Relaxed structures from a DFT study of Si on Hf's site near the interface of HfO2 on Si(001)

They can include metastable forms and reference structures, such as a clean host or a free molecule. Learned potentials proposed many of the starting structures, and made any amorphous part.

A periodic cell (H8Hf77O180Si209), relaxed in HSE06:
474
Lattice="10.8885 10.8885 0 -10.8885 10.8885 0 -0.3885 -0.5417 31.6355" pbc="T T T"
O 1.348 9.359 0.186
O 1.34 20.24 0.181
O 1.192 4.142 0.313
O 1.191 15.027 0.295
Si -3.233 8.396 0.402
Si 7.639 8.388 0.405
Si 0.169 10.477 0.411
Si -5.495 10.728 0.446
Si 0.172 21.368 0.408
Si 5.364 10.712 0.458
Si 2.406 13.958 0.549
Si 2.408 3.072 0.568
Si -0.017 5.187 0.67
Si 2.398 8.222 0.716
Si -5.049 15.851 0.732
Si 5.835 15.86 0.745
Si -0.016 16.073 0.654
Si 2.403 19.112 0.704
Si -3.437 14.067 0.767
Si 7.445 14.072 0.768
Si 1.24 1.31 1.69
Si -1.548 9.48 1.712
Si 9.334 9.482 1.701
Si 1.238 12.201 1.684
Si -1.58 4.029 1.943
Si 3.983 4.1 1.941
Si -4.184 6.8 1.9
Si 6.697 6.791 1.901
Si -6.945 9.51 1.879
Si 3.932 9.501 1.902
Si -4.34 12.228 1.876
Si 6.54 12.224 1.865
Si -1.577 14.919 1.937
Si 3.975 14.986 1.933
Si 1.143 6.746 1.983
Si 1.144 17.634 1.968
Si -2.861 10.869 3.131
Si 8.022 10.868 3.125
Si -0.155 2.601 3.156
Si -5.599 8.128 3.233
Si 5.289 8.119 3.242
Si -0.254 8.152 3.218
Si -8.328 10.904 3.184
Si 2.551 10.907 3.189
Si -0.155 13.492 3.152
Si -0.255 19.04 3.205
Si 2.595 5.441 3.283
Si -2.836 5.475 3.304
Si -5.664 13.549 3.302
Si 5.219 13.547 3.295
Si 2.59 16.329 3.274
Si -2.834 16.36 3.303
Si 1.199 4.013 4.535
Si -4.215 9.514 4.532
Si 1.162 9.523 4.528
Si 6.673 9.512 4.532
Si 9.362 12.19 4.549
Si 1.197 14.903 4.53
Si 1.164 20.409 4.518
Si 3.918 6.803 4.634
Si -7.01 12.204 4.637
Si -1.522 12.193 4.551
Si 3.876 12.205 4.636
Si -4.253 14.954 4.582
Si 6.631 14.952 4.576
Si 3.916 17.694 4.621
Si -1.503 6.804 4.665
Si -1.502 17.693 4.659
Si -0.125 5.395 5.931
Si 2.523 8.168 5.926
Si -5.591 10.843 5.923
Si 5.295 10.842 5.92
Si 10.706 10.846 5.926
Si -0.182 10.85 5.933
Si -2.877 13.576 5.912
Si 8.007 13.576 5.907
Si -0.125 16.284 5.928
Si 2.522 19.055 5.92
Si 2.528 2.694 5.96
Si 5.276 5.413 5.96
Si -2.9 8.168 5.952
Si 7.991 8.167 5.95
Si 2.526 13.585 5.955
Si 5.271 16.304 5.951
Si 1.165 1.327 7.289
Si -1.517 4.047 7.264
Si 3.906 4.052 7.314
Si -4.255 6.792 7.287
Si 1.207 6.771 7.304
Si 6.638 6.793 7.291
Si -6.974 9.496 7.271
Si -1.534 9.504 7.315
Si 3.916 9.498 7.274
Si 9.356 9.502 7.313
Si -4.243 12.217 7.286
Si 1.168 12.221 7.289
Si 6.643 12.216 7.283
Si -1.514 14.938 7.267
Si 3.901 14.944 7.307
Si 1.207 17.658 7.301
Si -0.177 2.697 8.645
Si -2.875 5.424 8.606
Si -5.632 8.131 8.642
Si 5.258 8.132 8.644
Si -8.335 10.86 8.615
Si 2.555 10.865 8.616
Si -0.173 13.587 8.647
Si 5.274 13.573 8.646
Si -2.869 16.314 8.612
Si 2.56 5.418 8.685
Si -0.176 8.127 8.657
Si -2.896 10.862 8.675
Si 7.991 10.86 8.67
Si -5.608 13.571 8.656
Si 2.558 16.304 8.683
Si -0.174 19.012 8.656
Si -1.528 1.348 10.006
Si 1.181 4.041 10.024
Si -4.236 4.079 9.958
Si -6.954 6.771 10.03
Si -1.536 6.753 10.008
Si 3.937 6.774 10.033
Si -9.676 9.496 9.977
Si -4.287 9.489 10.012
Si 1.212 9.503 9.976
Si 6.604 9.489 10.013
Si -7 12.205 9.998
Si -1.522 12.237 10.008
Si 3.89 12.211 9.997
Si 1.18 14.932 10.03
Si -4.227 14.968 9.967
Si -1.531 17.643 10.016
Si -0.132 -0.014 11.326
Si -2.881 2.748 11.327
Si -2.943 8.084 11.347
Si -0.134 10.873 11.333
Si -2.865 13.636 11.335
Si 2.544 2.67 11.38
Si -5.584 5.389 11.368
Si -0.171 5.408 11.387
Si 5.307 5.391 11.37
Si -8.327 8.145 11.353
Si 7.948 8.087 11.352
Si 2.56 8.155 11.35
Si -5.661 10.849 11.371
Si 5.229 10.854 11.368
Si 2.541 13.559 11.384
Si -0.167 16.298 11.402
Si -1.536 9.482 12.578
Si 9.354 9.491 12.577
Si -4.301 12.314 12.606
Si 6.585 12.31 12.614
Si 3.941 4.021 12.706
Si 1.24 6.769 12.695
Si 3.935 14.911 12.709
Si 1.244 17.658 12.715
Si 1.194 1.315 12.773
Si -1.536 4.056 12.763
Si -4.263 6.723 12.79
Si 6.627 6.727 12.793
Si -7.009 9.476 12.771
Si 3.88 9.491 12.769
Si 1.192 12.207 12.782
Si -1.529 14.95 12.785
Si -2.912 10.918 13.794
Si 7.993 10.932 13.805
Si -0.199 8.134 13.944
Si -0.193 19.041 13.946
Si -0.141 2.725 14.126
Si 2.638 5.413 14.053
Si -5.672 8.072 14.124
Si 5.218 8.093 14.114
Si -5.602 13.578 14.111
Si 5.267 13.573 14.115
Si 2.646 16.293 14.08
Si -2.89 5.367 14.187
Si -8.338 10.853 14.171
Si 2.538 10.85 14.182
Si -0.133 13.611 14.153
Si -2.9 16.255 14.203
Si -4.221 9.579 15.142
Si 6.674 9.595 15.139
Si -1.631 1.318 15.291
Si -1.662 12.209 15.273
Si 1.296 4.083 15.443
Si -1.416 6.754 15.401
Si -9.764 9.425 15.414
Si 1.113 9.408 15.414
Si -1.424 17.663 15.387
Si -6.905 12.178 15.516
Si 3.958 12.187 15.547
Si 1.302 14.982 15.496
Si -4.294 4.014 15.572
Si -6.962 6.705 15.621
Si 3.914 6.728 15.581
Si -4.316 14.925 15.605
Si -2.781 8.332 16.415
Si 8.124 8.363 16.421
Si -0.573 10.601 16.527
Si 1.982 7.599 16.629
Si 10.345 10.609 16.573
Si 1.988 18.502 16.628
Si 0.343 5.831 16.692
Si 5.554 10.88 16.74
Si 0.326 16.759 16.693
Si 2.875 2.931 16.792
Si -5.346 10.85 16.75
Si -3.23 13.172 16.753
Si 7.687 13.18 16.753
Si 2.902 13.85 16.869
Si 5.071 5.217 17.084
Si 5.151 16.064 17.091
O -1.722 9.489 17.176
O 9.18 9.5 17.189
O 7 7.686 17.337
O -4.253 11.976 17.289
O 6.638 12.004 17.301
O 3.924 4.062 17.376
O -3.881 7.649 17.351
O 4.032 14.886 17.562
H -2.517 2.843 17.948
H -2.521 13.699 17.944
O -0.292 0.405 18.047
O 2.169 2.119 17.99
H 2.216 8.018 18.03
O -5.869 9.863 17.975
O 5.009 9.919 17.981
O -0.307 11.311 17.993
H 2.185 18.934 18.029
O -0.003 5.361 18.202
O 2.308 13.21 18.247
O -0.054 16.311 18.2
O -5.121 5.709 18.513
O 5.633 5.846 18.503
Hf 5.965 8.054 19.006
Hf -4.908 7.924 19.055
Hf -1.669 10.223 19.261
Hf 9.231 10.259 19.31
O -3.169 8.966 19.45
O 7.697 9.017 19.421
Hf 0.961 12.311 19.436
Hf 1.097 1.384 19.454
O 1.673 10.347 19.541
O -6.975 7.782 19.553
O -9.204 10.252 19.555
O 3.905 7.987 19.657
Hf -7.208 9.938 19.712
Hf 3.683 10.084 19.736
O -2.234 6.142 19.844
O -0.377 13.74 19.768
O -2.347 17.079 19.834
O -0.202 2.838 19.864
O -2.841 11.748 19.866
O 8.096 11.826 19.892
O -5.228 14.231 19.942
Hf -0.831 15.758 19.927
Hf -0.699 4.838 19.973
O 4.333 12.011 19.952
O -6.462 11.738 20.088
O 5.993 13.896 20.072
O -0.749 8.754 20.246
Hf 3.939 14.09 20.218
O 2.741 4.01 20.32
O -0.79 19.632 20.293
Hf -4.077 15.973 20.435
Hf -4.012 4.926 20.463
O 2.471 15.479 20.47
O -2.486 14.681 20.567
O -2.322 3.764 20.651
O -4.303 7.044 20.742
O 6.486 7.186 20.748
O -5.426 9.481 20.669
O 5.491 9.827 20.68
Si -6.612 14.585 20.672
O -0.42 0.347 20.767
O -0.444 11.283 20.759
Hf 6.278 11.865 20.787
Hf -4.626 11.43 20.858
O 2.06 12.905 21.038
O 4.823 15.92 21.036
Hf -2.426 7.789 21.137
Hf 3.285 17.449 21.095
O 4.766 5.242 21.172
O -8.919 12.561 21.242
Hf -2.511 18.8 21.178
Hf 3.375 6.864 21.307
Hf -1.771 12.918 21.319
Hf -1.604 1.993 21.402
O 0.61 5.264 21.43
Hf -10.026 9.578 21.464
Hf 0.806 9.627 21.467
O 0.291 16.134 21.513
O 1.488 18.496 21.548
O 1.518 7.713 21.617
O 2.893 10.154 21.647
O -7.927 9.913 21.663
O -3.358 9.91 21.922
O 7.684 9.933 21.896
O -3.671 12.792 22.113
Hf 1.763 3.641 22.18
O 7.379 12.831 22.229
O 4.008 13.793 22.245
O -6.758 13.852 22.172
Hf 1.602 14.688 22.263
O -1.67 6.236 22.381
O -6.447 7.485 22.359
O -1.762 17.269 22.395
O -3.982 4.912 22.505
O 4.399 7.869 22.465
O -0.301 13.685 22.537
O -4.001 15.887 22.499
O -0.146 2.844 22.58
O -5.635 11.224 22.707
O 5.255 11.438 22.687
Hf -7.666 11.66 22.671
O -0.78 8.673 22.757
Hf -5.222 8.942 22.795
Hf 5.789 9.262 22.805
Hf 3.2 11.804 22.757
O -0.689 19.628 22.835
O 3.043 5.436 22.931
O 2.978 16.29 22.913
Hf 0.205 6.71 22.985
Hf 0.149 17.654 22.972
O -3.431 7.908 23.215
Hf 4.989 15.464 23.209
O 7.448 8.017 23.255
O -9.773 10.609 23.288
O 0.962 10.59 23.306
O -1.765 11.65 23.394
O 9.344 11.682 23.405
Hf -5.815 15.445 23.377
O 1.963 13.132 23.65
O 2.171 2.243 23.697
Hf -2.291 9.716 23.71
Hf 8.696 9.811 23.73
Hf -3.02 5.971 24.022
O 0.825 15.931 24.044
Hf -3.028 16.961 24.021
Hf 0.32 1.49 24.095
O 0.869 5.037 24.074
Hf -4.078 12.333 24.067
Hf 0.131 12.358 24.078
Hf 6.777 12.425 24.125
O 1.624 18.617 24.327
O 1.629 7.714 24.353
O 6.755 10.403 24.39
O -4.789 14.132 24.411
O 5.887 14.139 24.405
O -5.113 5.973 24.528
O 5.753 6.052 24.544
O -4.185 10.327 24.517
O -7.563 10.589 24.492
O 3.28 10.669 24.501
O -0.953 6.638 24.82
O -5.906 8.546 24.763
O 5.033 8.673 24.806
O -0.966 17.563 24.827
Hf 2.584 16.885 24.932
Hf 2.601 5.969 24.957
O 3.737 4.254 25.132
O 3.647 15.157 25.074
O -2.334 4.394 25.23
O -2.347 15.347 25.217
Hf -9.205 9.574 25.257
Hf 1.634 9.588 25.263
O 0.218 13.744 25.522
O 0.296 2.857 25.562
O -5.751 12.234 25.571
O 5.144 12.227 25.649
O -1.967 9.604 25.68
O 8.887 9.632 25.718
Hf -0.357 4.791 25.77
O -3.22 7.041 25.831
O -10.114 11.293 25.809
O 0.714 11.301 25.793
O -2.863 12.403 25.752
O 7.984 12.416 25.787
Hf -0.387 15.694 25.76
Hf -6.069 10.27 25.872
O -3.23 17.972 25.855
Hf 4.732 10.303 25.956
Hf -5.197 7.222 26.127
Hf 5.69 7.313 26.138
Hf 4.4 13.925 26.382
O -7.233 6.812 26.473
O 3.658 6.859 26.475
Hf -6.508 13.845 26.468
O 1.397 16.551 26.531
O 1.426 5.642 26.565
Hf -1.459 7.759 26.561
Hf -1.458 18.672 26.578
O 0.361 8.704 26.734
O 0.369 19.596 26.74
O -7.796 9.472 26.781
O 3.027 9.525 26.806
Hf -3.093 14.177 26.821
Hf -3.064 3.286 26.902
O -4.925 4.189 26.909
O -4.953 15.058 26.915
O -4.652 9.166 27.051
O 6.234 9.232 27.084
Hf -2.862 10.758 27.273
Hf 8.028 10.751 27.337
Hf 0.482 12.719 27.348
O 2.523 13.591 27.332
O -1.113 14.278 27.348
Hf 0.503 1.82 27.379
O 2.52 2.695 27.375
O -1.084 3.386 27.372
O -0.979 5.986 27.507
O -0.989 16.885 27.508
O -1.041 0.496 27.876
O -6.369 11.223 27.923
O -1.065 11.382 27.86
O 4.495 11.198 27.991
O -3.782 12.585 27.992
O -4.763 6.72 28.135
Hf 2.357 6.675 28.122
O 6.125 6.748 28.136
O 7.126 12.581 28.057
Hf 2.329 17.538 28.101
O -1.983 8.894 28.193
O 8.925 8.913 28.219
O -9.427 11.102 28.56
O 1.426 11.112 28.559
O 3.691 5.29 28.681
Hf -0.074 9.724 28.693
O -3.054 15.213 28.727
O 3.681 16.165 28.671
Hf -0.041 20.611 28.699
O -3.052 4.321 28.765
Hf -7.735 9.918 28.774
Hf 3.108 9.941 28.845
O -6.145 13.832 28.776
O 4.753 13.834 28.777
Hf -5.032 4.875 28.907
Hf -5.017 15.776 28.887
Hf -0.766 4.634 29.035
O -9.211 8.451 28.987
O 1.641 8.464 29.002
Hf -0.8 15.511 29.014
O 0.551 2.985 29.105
O 0.536 13.866 29.076
Hf 2.517 3.632 29.187
O 1.223 5.377 29.196
O 4.365 8.444 29.247
Hf -4.483 8.485 29.178
Hf 6.35 8.493 29.216
O -3.921 10.448 29.161
O 6.95 10.445 29.221
Hf 2.509 14.5 29.153
O 1.209 16.245 29.17
O -6.455 8.484 29.277
Hf -5.222 12.043 29.273
Hf 5.652 12.052 29.305
O -3.377 7.378 30.513
O 7.484 7.373 30.513
O -0.668 10.222 30.527
O 10.237 10.238 30.525
O -6.393 10.898 30.672
O 4.438 10.858 30.678
O 2.771 13.321 30.748
O -5.519 4.849 30.82
O -8.109 13.337 30.771
O -5.506 15.724 30.806
O -1.094 5.111 30.927
H -3.618 13.181 30.923
H 7.264 13.195 30.924
O -1.103 15.99 30.913
H 2.663 7.005 31.197
H 2.662 17.895 31.183
O -4.763 9.044 31.612
O 6.083 9.018 31.605
